Simulation summary

Within rev-vdW-DF2, Sn4S5Te3 [P3m1] (-1% uniaxial strain along [1-100]) is found to have a cell volume per atom of 26.1 A^3/atom.

monoclinic TiZrSe₃Te [Cm] (under 4.5 GPa) was studied in r2SCAN+rVV10, where its cell volume per atom equals 22.9 A^3/atom.

triclinic GaIn₃Y₄O₁₂ [P-1] was studied in r2SCAN, where its cell volume per atom equals 12.5 A^3/atom.

Rb2CaZn2S4 [C2/m] was studied in PBEsol, where its cell volume per atom equals 24.3 A^3/atom.

Within HSE12s, tetragonal RhSc₂Mg [P4/mmm] is found to have a cell volume per atom of 19.8 A^3/atom.

orthorhombic B₄NP₂As [Pmm2] (under 1 GPa) was studied in GFN1-xTB (tight binding) (remark: doubtful: it relaxed to a cell whose proportions differ from the given one's by over 8%), where its cell volume per atom equals 13.7 A^3/atom.

monoclinic C₆Cl₄S₄ [P2₁/c] (under uniaxial strain of +2.4% in the [001] direction) was studied in HSE06+D3(BJ), where its cell volume per atom equals 20.1 A^3/atom.

hexagonal CuNiSrSi [P6₃mc] was studied in MACE-MPA-0 (machine-learned potential), where its cell volume per atom equals 19.4 A^3/atom.

Within r2SCAN, trigonal Al₂TiY₃O₉ [P-3m1] is found to have a cell volume per atom of 10.5 A^3/atom.

Within AM05, rhombohedral HfBi₂BaO₆ [R3] is found to have a cell volume per atom of 16.4 A^3/atom.

rhombohedral PdNiCa₂O₆ [R-3] (ordered R-3 structure with 100% unlike-atom pairs) was studied in r2SCAN, where its cell volume per atom equals 11.9 A^3/atom.

Within SevenNet-0 (machine-learned potential), orthorhombic CuSr₂PAs [Cmc2₁] is found to have a cell volume per atom of 26.5 A^3/atom.

tetragonal Ag₆SrAs₂ [P4/mmm] (under 3 GPa) was studied in PBEsol, where its cell volume per atom equals 18.7 A^3/atom.

Within r2SCAN, Ti4Ni3 [P6/mmm] is found to have a cell volume per atom of 13.6 A^3/atom.

Within PBEsol, tetragonal AuPd₃Fe₂ [P4/mmm] (antiferromagnetic order between adjacent (110) planes) is found to have a cell volume per atom of 14.1 A^3/atom.

Within PET-OMAD-S (machine-learned potential), orthorhombic MoV₂S₈ [Cmm2] is found to have a cell volume per atom of 26.2 A^3/atom.